Simulation summary

r2SCAN+rVV10 gives CdInPS in R3m a V/N of 25.3 Å³/atom.
r2SCAN+rVV10 gives K₃GdI₆ in C2 a V/N of 46.4 Å³/atom.
r2SCAN+rVV10 predicts that ordered In₀.₅Ga₀.₅AlO₃ in Cm has a V/N of 10.7 Å³/atom.
r2SCAN gives Mn₂ScO₅ in Cmcm a V/N of 11.4 Å³/atom.
r2SCAN gives MgHf4N5 in I4/m a V/N of 11.3 Å³/atom.
r2SCAN predicts that Ba₆GeO₈ in Fm-3m has a V/N of 20.2 Å³/atom.
r2SCAN gives PbTi₂O₅ in Pmmn a V/N of 13.8 Å³/atom.
r2SCAN gives Ta₆Mo₅Fe in Immm a V/N of 16.3 Å³/atom.